{"formula": "monoclinic Sr2Pd4BiSb", "sg": "C2/c", "xc": "HSE06", "remark": "doubtful: it includes the strain energy of another functional's geometry", "energy of formation [eV per atom]": -0.87}
{"formula": "tetragonal VCo3Si5", "sg": "I-4m2", "case": "neutral O at an interstitial site, 36-atom simulation cell, with respect to the elemental phases", "xc": "PBEsol", "defect formation energy [eV]": -0.84}
{"formula": "NaO2Br", "sg": "P21/c", "case": "(010) surface, 5.7 Å film", "xc": "HSE06", "electron affinity [eV]": 1.65}
{"formula": "MgLa2NbO6", "sg": "R-3", "xc": "OFR2", "density of states within about 0.4 eV of the Fermi level [states/eV per atom]": 0.418}
{"formula": "sudovikovite (platinum(IV) selenide)", "case": "atomically thin sheet, 4 layers thick", "xc": "rev-vdW-DF2", "density of states within about 0.2 eV of the Fermi level [states/eV per atom]": 0.233}
{"formula": "(001) orthorhombic Nb2B3 surface", "sg": "Cmcm", "case": "slab thickness = 7.8 Å", "xc": "r²SCAN+SOC", "density of states within about 0.2 eV of the Fermi level [states/eV per atom]": 0.263}
{"formula": "(001) orthorhombic Ti3VC3 surface", "sg": "Cmcm", "case": "slab thickness = 6.5 Å", "xc": "LDA", "work function [eV]": 4.45}
{"formula": "monoclinic ScAgSn2Se4", "sg": "P2/m", "case": "Mn on the Ag site, 1 of 4 replaced", "xc": "r²SCAN+rVV10", "remark": "doubtful: the moment doesn't fit the electron count, so bands are partly filled on this k-mesh", "net spin moment of the cell [μB]": 5.037, "largest spin moment on one atom [μB]": 4.509}
{"formula": "tetragonal Ti3AuAl2", "sg": "P4/mmm", "case": "neutral Ti-on-Au antisite defect, 24-atom simulation cell, with respect to the elemental phases", "xc": "PBEsol", "defect formation energy [eV]": 1.16}
{"formula": "(110) monoclinic V4Mo5 surface", "sg": "C2/m", "case": "slab thickness = 14.9 Å", "xc": "r2SCAN", "work function [eV]": 3.99}
{"formula": "orthorhombic Ti12CO3N2", "sg": "Cmm2", "xc": "MACE-MPA-0 (machine-learned potential)", "remark": "doubtful: the cell is unstable against strain in DFT", "bulk modulus [GPa]": 191}
{"formula": "(100) tetragonal KMnTe2 surface", "sg": "I-4m2", "case": "slab thickness = 4.3 Å", "xc": "PBEsol", "mean distance to the nearest neighbour [Å]": 2.728, "distance between the film's outermost nuclei [Å]": 5.040, "shortest distance between two atoms [Å]": 2.438}